Simulation summary

reaction 3 MoO2F2(g) + 4 CH3CH2OH(g) → Mo(s) + 2 MoOF3(g) + 8 CO(g) + 12 H2(g) by RPBE//rev-vdW-DF2 (remark: this method missed its lab check, putting depositions too far uphill) => electronic reaction energy ΔE_r 15.68 eV, ΔG at 200 °C with each gas at 1 bar 3.18 eV, ΔG at 300 °C with each gas at 1 bar 1.16 eV, ΔG at 400 °C with each gas at 1 bar -0.89 eV
reaction Ru(chd)(CO)3(g) → Ru(s) + chd(g) + 3 CO(g), chd: 1,3-cyclohexadiene by RPBE//rev-vdW-DF2 (remark: this method missed its lab check, putting depositions too far uphill) => electronic reaction energy ΔE_r 2.43 eV, ΔG at 200 °C with each gas at 1 bar 0.12 eV, ΔG at 300 °C with each gas at 1 bar -0.32 eV, ΔG at 400 °C with each gas at 1 bar -0.75 eV
the reaction RhF6(g) + 3 HCHO(g) → Rh(s) + 3 CO(g) + 6 HF(g) by rev-vdW-DF2 (remark: this method missed its lab check, putting depositions too far uphill) => electronic reaction energy ΔE_r -6.05 eV, ΔG at 200 °C with each gas at 1 bar -9.55 eV, ΔG at 300 °C with each gas at 1 bar -10.25 eV, ΔG at 400 °C with each gas at 1 bar -10.95 eV
reaction Ir(EtCp)(cod)(g) + 81/2 H2O2(g) → Ir(s) + 15 CO2(g) + 51 H2O(g), cod: 1,5-cyclooctadiene by r2SCAN+rVV10//rev-vdW-DF2 (remark: this method missed its lab check, putting depositions too far uphill) => electronic reaction energy ΔE_r -129.43 eV, ΔG at 200 °C with each gas at 1 bar -146.43 eV, ΔG at 300 °C with each gas at 1 bar -149.78 eV, ΔG at 400 °C with each gas at 1 bar -153.05 eV